First-principles data

r2SCAN + SOC run on rhombohedral Ba4Pd3ThO12 (space group R-3m, rhombohedral) finished: valence spin splitting = 0.00 meV, valence spin splitting coefficient α = 0.00 eV Å, conduction spin splitting = 0.00 meV, conduction spin splitting coefficient α = 0.00 eV Å
r2SCAN + SOC run on Tl2CaNb2O7 (space group C2/m) finished: valence spin splitting = 0.00 meV, valence spin splitting coefficient α = 0.00 eV Å, conduction spin splitting = 0.00 meV, conduction spin splitting coefficient α = 0.00 eV Å
r2SCAN + SOC run on tetragonal AlTiTaO6 (space group P42nm, tetragonal) finished: valence spin splitting = 0.00 meV, conduction spin splitting = 0.00 meV
r2SCAN + SOC run on rhombohedral TlScS2 (space group R-3m, rhombohedral) finished: valence spin splitting = 0.00 meV, valence spin splitting coefficient α = 0.00 eV Å, conduction spin splitting = 0.00 meV, conduction spin splitting coefficient α = 0.00 eV Å
r2SCAN + SOC run on triclinic C22H40N10O8 (space group P-1, triclinic) finished: valence spin splitting = 0.00 meV, valence spin splitting coefficient α = 0.00 eV Å, conduction spin splitting = 0.00 meV, conduction spin splitting coefficient α = 0.00 eV Å
r2SCAN + SOC run on monoclinic Y4RuCl4 (space group C2/c, monoclinic) finished: valence spin splitting = 0.00 meV, valence spin splitting coefficient α = 0.00 eV Å, conduction spin splitting = 0.00 meV, conduction spin splitting coefficient α = 0.00 eV Å
r2SCAN + SOC run on triclinic C9H14F5PSe (space group P-1, triclinic) finished: valence spin splitting = 0.00 meV, valence spin splitting coefficient α = 0.00 eV Å, conduction spin splitting = 0.00 meV, conduction spin splitting coefficient α = 0.00 eV Å
r2SCAN + SOC run on C2H4O2N2 (space group P21/c) finished: valence spin splitting = 0.00 meV, valence spin splitting coefficient α = 0.00 eV Å, conduction spin splitting = 0.00 meV, conduction spin splitting coefficient α = 0.00 eV Å
r2SCAN + SOC run on ZnTa2O6 (space group P321) finished: valence spin splitting = 15 meV, conduction spin splitting = 13 meV
r2SCAN + SOC run on CuHgSBr (space group Pbam) finished: valence spin splitting = 0.00 meV, valence spin splitting coefficient α = 0.00 eV Å, conduction spin splitting = 0.00 meV, conduction spin splitting coefficient α = 0.00 eV Å
r2SCAN + SOC run on PtB2S4O16 (space group P-1) finished: valence spin splitting = 0.00 meV, valence spin splitting coefficient α = 0.00 eV Å, conduction spin splitting = 0.00 meV, conduction spin splitting coefficient α = 0.00 eV Å
r2SCAN + SOC run on tetragonal YIn(AsO4)2 (space group I-4m2, tetragonal) finished: valence spin splitting = 0.00 meV, conduction spin splitting = 0.00 meV
r2SCAN + SOC run on monoclinic BaTiO3 (space group C2/c, monoclinic) finished: valence spin splitting = 0.00 meV, valence spin splitting coefficient α = 0.00 eV Å, conduction spin splitting = 0.00 meV, conduction spin splitting coefficient α = 0.00 eV Å
r2SCAN + SOC run on trigonal HfZr2Se6 (space group P-3m1, trigonal) finished: valence spin splitting = 0.00 meV, valence spin splitting coefficient α = 0.00 eV Å, conduction spin splitting = 0.00 meV, conduction spin splitting coefficient α = 0.00 eV Å
r2SCAN + SOC run on monoclinic C2H5IN6PbS (space group P21/c, monoclinic) finished: valence spin splitting = 0.00 meV, valence spin splitting coefficient α = 0.00 eV Å, conduction spin splitting = 0.00 meV, conduction spin splitting coefficient α = 0.00 eV Å
r2SCAN + SOC run on TlHg3Cl7 (space group C2/m) finished: valence spin splitting = 0.00 meV, valence spin splitting coefficient α = 0.00 eV Å, conduction spin splitting = 0.00 meV, conduction spin splitting coefficient α = 0.00 eV Å
r2SCAN + SOC run on monoclinic LiAg2Bi3S6 (space group C2/m, monoclinic) finished: valence spin splitting = 0.00 meV, valence spin splitting coefficient α = 0.00 eV Å, conduction spin splitting = 0.00 meV, conduction spin splitting coefficient α = 0.00 eV Å
r2SCAN + SOC run on orthorhombic Sr3GeH2 (space group Cmcm, orthorhombic) finished: valence spin splitting = 0.00 meV, valence spin splitting coefficient α = 0.00 eV Å, conduction spin splitting = 0.00 meV, conduction spin splitting coefficient α = 0.00 eV Å
r2SCAN + SOC run on triclinic FrGaSeS (space group P-1, triclinic) finished: valence spin splitting = 0.00 meV, valence spin splitting coefficient α = 0.00 eV Å, conduction spin splitting = 0.00 meV, conduction spin splitting coefficient α = 0.00 eV Å
r2SCAN + SOC run on tetragonal BaPt2S3 (space group P41212, tetragonal) finished: valence spin splitting = 5 meV, conduction spin splitting = 5 meV, conduction spin splitting coefficient α = 0.12 eV Å
r2SCAN + SOC run on tetragonal La2PoO2 (space group I4/mmm, tetragonal) finished: valence spin splitting = 0.00 meV, valence spin splitting coefficient α = 0.00 eV Å, conduction spin splitting = 0.00 meV, conduction spin splitting coefficient α = 0.00 eV Å
r2SCAN + SOC run on triclinic C8H7N3O2 (space group P-1, triclinic) finished: valence spin splitting = 0.00 meV, valence spin splitting coefficient α = 0.00 eV Å, conduction spin splitting = 0.00 meV, conduction spin splitting coefficient α = 0.00 eV Å
r2SCAN + SOC run on FrBH4 (space group F-43m) finished: valence spin splitting = 110 meV, conduction spin splitting = 2 meV, conduction spin splitting coefficient α = 0.12 eV Å
r2SCAN + SOC run on CaBi2O(PO4)2 (space group Pnma) finished: valence spin splitting = 0.00 meV, valence spin splitting coefficient α = 0.00 eV Å, conduction spin splitting = 0.00 meV, conduction spin splitting coefficient α = 0.00 eV Å